The (110) surface plane of ordered TiGe0.5Si1.5 [Pmm2, no. 25] (t_film = 9.0 Å) was studied in rev-vdW-DF2 (remark: doubtful), where its density of states within about 0.2 eV of the Fermi level equals 0.660 states/eV per atom. Within r²SCAN, Hf4AlGe7 [C2] is found to have a lattice constant a of 5.339 Å, a lattice constant b of 5.338 Å and a lattice constant c of 15.11 Å. Within PET-OMat-S (machine-learned potential), the (10-11) surface of Au4Zn [R-3m] (10.0 Å film) is found to have a surface energy of 0.7 J/m². La4Cu8Ge2SbP5 [Fmm2, no. 42] was studied in PBEsol, where its density of states within about 0.4 eV of the Fermi level equals 0.207 states/eV per atom and its energy of mixing from La2Cu4GeSb3 and La2Cu4GeP3 in the P-4m2 structure equals 4.859 meV/atom. Within HISS, a substitutional Mn impurity at the Co site (site 1 of 2) in Co3NiSi8 [P4/mmm, no. 123] (substituted fraction x = 1/12) is found to have a density of states within about 0.4 eV of the Fermi level of 0.238 states/eV per atom. A neutral O interstitial in SiP2O7 [P21/c] (40-atom cell, from the pure elements) was studied in PBEsol, where its formation energy equals 2.8 eV. Mg2Ir3Zn6 [C2/m, no. 12] was studied in r2SCAN+SOC, where its density of states within about 0.4 eV of the Fermi level equals 0.385 states/eV per atom. The (110) surface plane of Ca5RhPd4 [P4/mmm, no. 123] (t_film = 9.9 Å) was studied in SevenNet-0 (machine-learned potential), where its surface energy equals 0.6 J/m². Se substituting for N in CuBC4N4 [P-43m] (1 in 16) was studied in LDA, where its net spin moment of the cell equals 1 μB and its largest spin moment on one atom equals 0.318 μB. Within r²SCAN, a neutral native Y interstitial in MgY2Cu2 [P4/mbm, no. 127] (30-site supercell, all Δμ = 0 relative to the elemental phases) (remark: doubtful) is found to have a formation energy of 1.9 eV. Ca10N4Se3S [P1] was studied in vdW-DF2 (remark: doubtful: it includes the strain energy of another functional's geometry), where its formation energy equals -1.7 eV per atom. Cr5S8 [C2/m, no. 12] was studied in vdW-DF-C09 (remark: not the ground state), where its density of states within about 0.4 eV of the Fermi level equals 0.467 states/eV per atom, its spin polarisation near the Fermi level equals 39.21 % and its largest spin moment on one atom equals 2.517 μB. Within PBEsol, the (100) surface of MgCe2Ni2 [P4/mbm] (3.7 Å film) is found to have a work function of 2.5 eV. Within r2SCAN+SOC, Ga substituting for In in Y4InS2 [P21/m] (1 in 4) is found to have a density of states within about 0.4 eV of the Fermi level of 0.586 states/eV per atom. Within LDA, the (100) surface of Ti3Al [I4/mmm] (5.9 Å film) (remark: doubtful: it includes the strain energy of another functional's geometry) is found to have a surface energy of 2.1 J/m². BaSrGa6AlIn [Imm2, no. 44] was studied in PET-OMat-S (machine-learned potential), where its formation energy equals -0.4 eV per atom.